| crystal | space group | case | method | remark | result |
|---|---|---|---|---|---|
| beta-gallium oxide | - | titanium-for-gallium substitution paired with an oxygen vacancy, Ga site with 6 O neighbours at a mean 2.00 Å and O site with 4 Ga neighbours at a mean 2.01 Å, magnetic moment 1 μ_B at q = +2 and 0 μ_B at q = +1, metastable configuration at q = +1 | HISS | one charge is never the lowest (negative U); it has rearranged away from the named sites; the pair isn't bound at some charges; the carrier changes its orbital on the way; one vibration describes it poorly; such barriers missed their lab check, and real ones can be far lower | classical activation energy for electron capture at charge +2, from the CC diagram 1.18 eV |
| 3C-SiC | F-43m | Zn on Si's site, net spin 1 μB at charge -1 and 0 μB at charge -2 | r²SCAN | such barriers missed their lab check, and real ones can be far lower | classical activation energy for electron capture at charge -1, from the CC diagram 0.08 eV |
| cubic diamond (carbon) | - | carbon self-interstitial paired with a hydrogen interstitial, net magnetization 0 μB (q = +1), 1 μB (q = 0) | r²SCAN | such barriers missed their lab check, and real ones can be far lower | classical hole trapping barrier from configuration-coordinate potential energy curves, defect charge 0 before capture 0.64 eV; Marcus barrier for hole capture in charge state 0 0.52 eV |
| aluminum nitride | - | oxygen-for-nitrogen substitution, net magnetization 1 μB (q = 0), 0 μB (q = -1) | r²SCAN | one charge is never the lowest (negative U); one vibration describes it poorly; such barriers missed their lab check, and real ones can be far lower | classical activation energy for electron capture at charge 0, from the CC diagram 0.29 eV |
| monoclinic hafnium oxide | - | nitrogen-for-oxygen substitution paired with an oxygen vacancy, O sites: CN = 3 to Hf, d_avg = 2.08 Å, and CN = 3 to Hf, d_avg = 2.08 Å, M = 0 μB (q = +3), 1 μB (q = +2), metastable at q = +3 | HISS | a lower electronic state was found; one charge is never the lowest (negative U); the carrier changes its orbital on the way; one vibration describes it poorly; from an extrapolated curve; such barriers missed their lab check, and real ones can be far lower | classical activation energy for electron capture at charge +3, from the CC diagram 0.00 eV |
| rutile titanium dioxide | P42/mnm | cobalt-for-titanium substitution, net magnetization 4 μB (q = -1), 3 μB (q = -2) | HISS | the spin is unsure; depends on the cell's size; the host also self-traps holes; such barriers missed their lab check, and real ones can be far lower | classical hole trapping barrier from configuration-coordinate potential energy curves, defect charge -2 before capture 0.12 eV; Marcus barrier for hole capture in charge state -2 0.13 eV |
| monoclinic zirconia | - | nitrogen-for-oxygen substitution, O sublattice position coordinated by 3 Zr atoms, mean separation 2.09 Å, total spin magnetization 1 μB (charge state +4), 0 μB (charge state +3), metastable state of the +3 defect | HSE | it has rearranged away from the named sites; one charge is never the lowest (negative U); the host also self-traps holes; from an extrapolated curve; such barriers missed their lab check, and real ones can be far lower | classical hole trapping barrier from configuration-coordinate potential energy curves, defect charge +3 before capture 0.00 eV |
| tetragonal strontium titanate | - | rhenium-for-titanium substitution, net magnetization 2 μB (q = +1), 3 μB (q = 0) | DD-r2SCAN | the carrier changes its orbital on the way; depends on the cell's size; may include a distortion of the host itself; from an extrapolated curve; such barriers missed their lab check, and real ones can be far lower | classical hole trapping barrier from configuration-coordinate potential energy curves, defect charge 0 before capture 0.80 eV |
| zinc oxide | - | gallium-for-zinc substitution paired with a zinc vacancy, net magnetization 1 μB (q = 0), 0 μB (q = -1) | r²SCAN | such barriers missed their lab check, and real ones can be far lower | classical activation energy for electron capture at charge 0, from the CC diagram 0.36 eV; activation barrier for capture of an electron at charge 0, Marcus model 0.46 eV; Marcus barrier for hole capture in charge state -1 0.00 eV |
| rutile germanium dioxide | P42/mnm | nitrogen-for-oxygen substitution, total magnetization (μB): 1 for q = +4, 0 for q = +3, metastable minimum for q = +3 | HISS | it has rearranged away from the named sites; the same atoms are lower as another defect; one charge is never the lowest (negative U); such barriers missed their lab check, and real ones can be far lower | classical activation energy for electron capture at charge +4, from the CC diagram 0.40 eV; activation barrier for capture of an electron at charge +4, Marcus model 0.50 eV; classical hole trapping barrier from configuration-coordinate potential energy curves, defect charge +3 before capture 0.03 eV; Marcus barrier for hole capture in charge state +3 0.04 eV |
| HZO | Pc | tungsten-for-hafnium substitution paired with a hydrogen interstitial, total magnetization (μB): 2 for q = -1, 1 for q = -2, metastable minimum for q = -1 | HISS | such barriers missed their lab check, and real ones can be far lower | classical activation energy for electron capture at charge -1, from the CC diagram 0.01 eV; activation barrier for capture of an electron at charge -1, Marcus model 0.01 eV |
| gallium nitride | - | fluorine-for-nitrogen substitution paired with a gallium vacancy, net magnetization 1 μB (q = +2), 2 μB (q = +1) | HISS | the spin is unsure; may be a broken-symmetry spin state; the carrier's state changes on the way, so the curve is extrapolated; from an extrapolated curve; such barriers missed their lab check, and real ones can be far lower | classical activation energy for electron capture at charge +2, from the CC diagram 2.19 eV |
| hexagonal lanthanum oxide | P-3m1 | nitrogen-for-oxygen substitution, total magnetization (μB): 1 for q = +4, 2 for q = +3, metastable minimum for q = +4 | HISS | may be a broken-symmetry spin state; one charge is never the lowest (negative U); the host also self-traps holes; such barriers missed their lab check, and real ones can be far lower | classical hole trapping barrier from configuration-coordinate potential energy curves, defect charge +3 before capture 0.04 eV; Marcus barrier for hole capture in charge state +3 0.04 eV |
| hafnon (hafnium silicate) | - | germanium-for-hafnium substitution, net magnetization 1 μB (q = -1), 0 μB (q = -2) | DD-r2SCAN | one charge is never the lowest (negative U); such barriers missed their lab check, and real ones can be far lower | classical activation energy for electron capture at charge -1, from the CC diagram 0.86 eV; activation barrier for capture of an electron at charge -1, Marcus model 0.82 eV |
| germanium | - | sulfur on a lattice site paired with tin on a lattice site, net magnetization 1 μB (q = +1), 0 μB (q = 0) | HSE | it has rearranged away from the named sites; one vibration describes it poorly; such barriers missed their lab check, and real ones can be far lower | classical hole trapping barrier from configuration-coordinate potential energy curves, defect charge 0 before capture 0.05 eV |
| cubic yttrium oxide | - | cobalt-for-yttrium substitution, Y site type: 6 × O at mean 2.28 Å, spin polarization 4 μB at q = 0 and 3 μB at q = -1 | r²SCAN | the carrier changes its orbital on the way; a real capture probably passes through an excited state; the host also self-traps holes; from an extrapolated curve; such barriers missed their lab check, and real ones can be far lower | classical hole trapping barrier from configuration-coordinate potential energy curves, defect charge -1 before capture 0.17 eV |
| zinc-blende boron nitride | - | nitrogen self-interstitial, net magnetization 2 μB (q = +1), 1 μB (q = 0) | HISS | such barriers missed their lab check, and real ones can be far lower | classical hole trapping barrier from configuration-coordinate potential energy curves, defect charge 0 before capture 0.96 eV; Marcus barrier for hole capture in charge state 0 0.81 eV |
| gallium phosphide | - | iridium-for-gallium substitution, net magnetization 0 μB (q = +2), 1 μB (q = +1) | HISS | such barriers missed their lab check, and real ones can be far lower | classical hole trapping barrier from configuration-coordinate potential energy curves, defect charge +1 before capture 0.00 eV; Marcus barrier for hole capture in charge state +1 0.00 eV |
| monoclinic IGZO | P2/m | hafnium-for-indium substitution paired with a gallium vacancy, with an ordered cation distribution, In sublattice site surrounded by 6 O at 2.19 Å on average, net spin moment 1 μB when the charge is -1 and 0 μB when it is -2 | r²SCAN | such barriers missed their lab check, and real ones can be far lower | classical activation energy for electron capture at charge -1, from the CC diagram 0.19 eV; activation barrier for capture of an electron at charge -1, Marcus model 0.24 eV; Marcus barrier for hole capture in charge state -2 0.03 eV |
| bixbyite indium oxide | - | osmium-for-indium substitution, In site type: 6 × O at mean 2.18 Å, spin polarization 3 μB at q = +2 and 2 μB at q = +1 | HISS | the host also self-traps holes; such barriers missed their lab check, and real ones can be far lower | classical hole trapping barrier from configuration-coordinate potential energy curves, defect charge +1 before capture 0.80 eV; Marcus barrier for hole capture in charge state +1 0.77 eV |
| 2H-WS2 | P63/mmc | interstitial H, net spin 1 μB at charge 0 and 0 μB at charge -1 | HSE | such barriers missed their lab check, and real ones can be far lower | classical activation energy for electron capture at charge 0, from the CC diagram 0.09 eV; activation barrier for capture of an electron at charge 0, Marcus model 0.11 eV; Marcus barrier for hole capture in charge state -1 2.20 eV |
| alpha-quartz silica | - | zirconium-for-silicon substitution paired with a silicon vacancy, total magnetization (μB): 0 for q = -2, 1 for q = -3, metastable minimum for q = -2 | HISS | it has rearranged away from the named sites; the same atoms are lower as another defect; a lower electronic state was found; one charge is never the lowest (negative U); an unsure charge correction; one vibration describes it poorly; such barriers missed their lab check, and real ones can be far lower | classical activation energy for electron capture at charge -2, from the CC diagram 0.13 eV; activation barrier for capture of an electron at charge -2, Marcus model 0.04 eV |
| cubic ceria | - | scandium-for-cerium substitution, net magnetization 2 μB (q = +1), 1 μB (q = 0) | HISS | the same atoms are lower as another defect; the carrier changes its orbital on the way; from an extrapolated curve; such barriers missed their lab check, and real ones can be far lower | classical activation energy for electron capture at charge +1, from the CC diagram 0.41 eV; classical hole trapping barrier from configuration-coordinate potential energy curves, defect charge 0 before capture 0.01 eV |
| diamond cubic Si | Fd-3m | Bi on Si's site next to interstitial Cl, net spin 0 μB at charge +2 and 1 μB at charge +1 | HISS | one charge is never the lowest (negative U); the pair isn't bound at some charges; from an extrapolated curve; such barriers missed their lab check, and real ones can be far lower | classical hole trapping barrier from configuration-coordinate potential energy curves, defect charge +1 before capture 0.19 eV |